Q: What does PBEsol ΔSCF on r²SCAN+rVV10 geometries give for a surface Si atom (bonded to H and 2 Si, and to O of the adsorbate; level with the adsorbate-free surface's top heavy atom) beside reacted AlMe2(OiPr) (inserted into a surface Si-Si bond) on 2×1-reconstructed Si(100) slab with both atoms of every dimer singly H-terminated (adsorbed at an areal density of 0.85/nm²) (remark: its lab check passed, but had no case like this; other products may be lower)?
A: The Si 2p3/2 XPS peak position on a binding-energy scale zeroed at the adsorbate-free surface's vacuum level and calibrated with one measured line is 105.25 eV and the EB(Si 2p3/2) − EB(substrate Si 2p3/2) is 1.26 eV.

Q: What does HSE06 ΔSCF on r²SCAN+rVV10 geometries give for a surface Si atom (bonded to 3 O, and to O of the adsorbate; 1.2 Å below the adsorbate-free surface's top heavy atom) beside reacted iPrOH (split into C3H7O (on Si) and H (on O)) on dried amorphous SiO2, with strained, exposed Si and 1.4 free OH per nm² (coverage 0.69 per nm²) (remark: its lab check passed, but had no case like this; one small patch, and a learned potential made the glass; the surface is metastable, as it has a lower form; other products may be lower)?
A: The Si 2p3/2 XPS peak position on a binding-energy scale zeroed at the adsorbate-free surface's vacuum level and calibrated with one measured line is 108.97 eV and the EB(Si 2p3/2) − EB(substrate Si 2p3/2) is 0.12 eV.